Calculated properties

With DFT-r2SCAN, we obtain for tetragonal HfPt₂Zn (P4/mmm, #123) (remark: doubtful) a Fermi-surface average of vF of 4.731 10⁵ m/s. Calculations on trigonal Cd₂SrAs₂ (P3̄m1, #164) with DFT-PBEsol yield an E_form of -0.62 eV per atom.